DFT results

When ScZrMn4 (No. 216) is calculated with DFT-r2SCAN, the mean Sc Bader volume is 11.6 Å3, the mean Zr Bader volume is 16.7 Å3 and the mean Mn Bader volume is 17.6 Å3.
We ran DFT-r2SCAN on CaIrCu (No. 74) and found that its mean Ca Bader volume is 12.6 Å3, its mean Ir Bader volume is 23.4 Å3 and its mean Cu Bader volume is 15.2 Å3.
When CoGa2IrO8 (No. 65) is calculated with r2SCAN+U, the mean Co Bader volume is 6.8 Å3, the mean Ga Bader volume is 6.9 Å3, the mean Ir Bader volume is 10.7 Å3 and the mean O Bader volume is 10.9 Å3.
We ran DFT-r2SCAN on Cu2Ge2AsP3 (No. 5) and found that its mean Cu Bader volume is 14.3 Å3, its mean Ge Bader volume is 17.3 Å3, its mean As Bader volume is 23.9 Å3 and its mean P Bader volume is 22.1 Å3.
We ran DFT-r2SCAN on K3GdSi2O7 (P63/mcm) and found that its mean K Bader volume is 19.8 Å3, its mean Gd Bader volume is 14.8 Å3, its mean Si Bader volume is 2.8 Å3 and its mean O Bader volume is 17.4 Å3.
When Yb6RuO12 (No. 148) is calculated with DFT-r2SCAN, the mean Yb Bader volume is 11.9 Å3, the mean Ru Bader volume is 10.2 Å3 and the mean O Bader volume is 13.2 Å3.
When C6H4N2S2 (No. 19) is calculated with r2SCAN+rVV10, the mean C Bader volume is 10.5 Å3, the mean H Bader volume is 5.7 Å3, the mean N Bader volume is 16.0 Å3 and the mean S Bader volume is 24.2 Å3.
We ran DFT-r2SCAN on Pa2OsSi2 (No. 71) and found that its mean Pa Bader volume is 20.7 Å3, its mean Os Bader volume is 21.4 Å3 and its mean Si Bader volume is 15.6 Å3.
When Na4MnO4 (No. 2) is calculated with r2SCAN+U, the mean Na Bader volume is 8.8 Å3, the mean Mn Bader volume is 9.4 Å3 and the mean O Bader volume is 18.7 Å3.
We ran DFT-r2SCAN on rock-salt PaP and found that its mean Pa Bader volume is 20.8 Å3 and its mean P Bader volume is 23.5 Å3.
When SrCaLaBiO6 (No. 7) is calculated with DFT-r2SCAN, the mean Sr Bader volume is 16.9 Å3, the mean Ca Bader volume is 11.2 Å3, the mean La Bader volume is 18.9 Å3, the mean Bi Bader volume is 12.3 Å3 and the mean O Bader volume is 14.9 Å3.
When LaBi6O4(PO4)4 (No. 2) is calculated with DFT-r2SCAN, the mean La Bader volume is 17.9 Å3, the mean Bi Bader volume is 18.9 Å3, the mean P Bader volume is 2.8 Å3 and the mean O Bader volume is 14.5 Å3.
We ran r2SCAN+rVV10 on C12H13NO2 (No. 4) and found that its mean C Bader volume is 9.5 Å3, its mean H Bader volume is 6.6 Å3, its mean O Bader volume is 16.7 Å3 and its mean N Bader volume is 11.4 Å3.
When NbRhPt2 (P4/mmm) is calculated with DFT-r2SCAN, the mean Nb Bader volume is 11.8 Å3, the mean Rh Bader volume is 14.9 Å3 and the mean Pt Bader volume is 17.1 Å3.
We ran DFT-r2SCAN on La3Mg3Ir2Pd (No. 189) and found that its mean La Bader volume is 22.9 Å3, its mean Mg Bader volume is 8.2 Å3, its mean Ir Bader volume is 35.6 Å3 and its mean Pd Bader volume is 41.4 Å3.
When Ni9GaSn2 (No. 123) is calculated with DFT-r2SCAN, the mean Ni Bader volume is 11.6 Å3, the mean Ga Bader volume is 11.1 Å3 and the mean Sn Bader volume is 14.7 Å3.
We ran DFT-r2SCAN on CaLa2Mg (No. 123) and found that its mean Ca Bader volume is 23.0 Å3, its mean La Bader volume is 42.2 Å3 and its mean Mg Bader volume is 33.7 Å3.
When Ag2ScGaSe4 (No. 82) is calculated with r2SCAN+rVV10, the mean Ag Bader volume is 23.5 Å3, the mean Sc Bader volume is 12.7 Å3, the mean Ga Bader volume is 14.4 Å3 and the mean Se Bader volume is 33.1 Å3.
When Ce2Mo2C3 (C2/m) is calculated with DFT-r2SCAN, the mean Ce Bader volume is 18.9 Å3, the mean Mo Bader volume is 15.7 Å3 and the mean C Bader volume is 12.4 Å3.
When CaYPdGa (No. 216) is calculated with DFT-r2SCAN, the mean Ca Bader volume is 13.4 Å3, the mean Y Bader volume is 16.9 Å3, the mean Pd Bader volume is 30.2 Å3 and the mean Ga Bader volume is 28.9 Å3.
We ran DFT-r2SCAN on AgIr5S8 (No. 216) and found that its mean Ag Bader volume is 20.4 Å3, its mean Ir Bader volume is 17.0 Å3 and its mean S Bader volume is 18.0 Å3.
We ran DFT-r2SCAN on Mn4NiPd5 (C2/m) and found that its mean Mn Bader volume is 11.2 Å3, its mean Ni Bader volume is 13.0 Å3 and its mean Pd Bader volume is 17.0 Å3.
We ran r2SCAN+rVV10 on C14H14N4O7 (No. 4) and found that its mean C Bader volume is 8.1 Å3, its mean H Bader volume is 5.9 Å3, its mean O Bader volume is 16.1 Å3 and its mean N Bader volume is 8.8 Å3.
When CaCu2In9 (I41/amd) is calculated with DFT-r2SCAN, the mean Ca Bader volume is 17.6 Å3, the mean Cu Bader volume is 17.9 Å3 and the mean In Bader volume is 26.5 Å3.
When Ag4Au4Te (No. 139) is calculated with DFT-r2SCAN, the mean Ag Bader volume is 16.6 Å3, the mean Au Bader volume is 19.4 Å3 and the mean Te Bader volume is 23.1 Å3.
When C6H8N4 (No. 33) is calculated with r2SCAN+rVV10, the mean C Bader volume is 8.6 Å3, the mean H Bader volume is 3.7 Å3 and the mean N Bader volume is 15.8 Å3.
When Lu3Pd5 (No. 63) is calculated with DFT-r2SCAN, the mean Lu Bader volume is 14.1 Å3 and the mean Pd Bader volume is 21.2 Å3.
When Sr2PdP2 (No. 12) is calculated with DFT-r2SCAN, the mean Sr Bader volume is 19.2 Å3, the mean Pd Bader volume is 23.4 Å3 and the mean P Bader volume is 28.6 Å3.
When FeTh8S17 (C2/m) is calculated with DFT-r2SCAN, the mean Fe Bader volume is 10.9 Å3, the mean Th Bader volume is 20.2 Å3 and the mean S Bader volume is 26.6 Å3.
When MnInCr2O6 (No. 1) is calculated with r2SCAN+U, the mean Mn Bader volume is 8.2 Å3, the mean In Bader volume is 11.6 Å3, the mean Cr Bader volume is 7.8 Å3 and the mean O Bader volume is 11.7 Å3.
When HfAuZn2 (No. 63) is calculated with DFT-r2SCAN, the mean Hf Bader volume is 15.0 Å3, the mean Au Bader volume is 22.5 Å3 and the mean Zn Bader volume is 14.9 Å3.
We ran DFT-r2SCAN on Mg5Ag2In2 (No. 64) and found that its mean Mg Bader volume is 7.9 Å3, its mean Ag Bader volume is 36.6 Å3 and its mean In Bader volume is 43.6 Å3.